DFT results

## BaZnSn₂ (Cmcm, orthorhombic)
DFT (r2SCAN) results
states at Fermi level with spin-orbit coupling: 0.25 per eV per atom

## Rh₂PdAl₃ (P4/mmm, tetragonal)
DFT (r2SCAN) results
interband ε2 (0.5 eV): 42
interband ε2 (0.75 eV): 41
interband ε2 (1 eV): 32
interband ε2 (1.25 eV): 17
interband ε2 (1.5 eV): 13
interband ε2 (2 eV): 10

## C₄H₁₀N₂O₂ (Pnma, orthorhombic)
r2SCAN+rVV10 results
electron mass (along a): 1.9 m_e
electron mass (along b): 3.0 m_e
electron mass (along c): 3.2 m_e

## GaSb₂O₆ (P4₂/mnm, tetragonal)
DFT (r2SCAN) results
interband ε2 (3 eV): 0.77
interband ε2 (5 eV): 2.0

## C22H17As (P21)
r2SCAN+rVV10 results
calculated least direct gap: 2.05 eV

## Sr₂FeRuO₆ (Fm3̄m, cubic)
r2SCAN + spin-orbit coupling results
magnetic anisotropy constant: -0.19 MJ/m³
magnetic anisotropy energy: -0.072 meV per magnetic atom

## C2O2Cl2 (Pbca)
r2SCAN+rVV10 results
nearest neighbours (C–O): 1.19 Å
nearest neighbours (C–Cl): 1.74 Å

## Ba₃Pd₂Sb₄ (C2/m, monoclinic)
r2SCAN+rVV10 results
electrons per atom (filled shells, Ba 5p): 6.0
band centre from the Fermi level (filled shells, Ba 5p): -13.57 eV
electrons per atom (filled shells, Pd 4d): 9.5
band centre from the Fermi level (filled shells, Pd 4d): -2.71 eV
electrons per atom (filled shells, Sb 5s): 1.7
band centre from the Fermi level (filled shells, Sb 5s): -9.29 eV